DFT results

| Compound | Symmetry | Method | Cell volume per atom [A^3/atom] |
|---|---|---|---|
| Sr2BeN2 | C2/m | r2SCAN | 17.8 |